PET-MAD-S 1.6 (machine-learned potential) predicts that LiTaTe2 (#194) has a C44 of 32.93 GPa, an isotropic Poisson ratio (VRH) of 0.227, a polycrystalline longitudinal sound velocity of 3.511 km/s, an isotropic aggregate VS of 2.086 km/s and a Debye temperature from elastic constants of 242.7 K.

MS-B86bl gives Mn2CoS2O4 (Cm) a DOS within ~0.2 eV of EF of 0.247 states/eV per atom and a maximum spin magnetic moment on a single atom of 2.874 μ_B.